Calculated properties

ruthenium monosilicide in Pm-3m, hydrogen trapped by the ruthenium vacancy, H next to 1 Ru and 4 Si by r2SCAN -> Bader charge of H -0.29 e, Bader volume of H 4.2 Å³
single hydrogen atom at an oxygen vacancy site in amorphous In-Ga-Zn oxide, cation ratio In:Ga:Zn = 2:1:1, charge 0, with H bonded to In at 2.02 Å, Zn at 2.02 Å, In at 2.09 Å, and 2.43 Å from the nearest O by r2SCAN (remark: a learned potential made the glass) -> Bader charge of H -0.46 e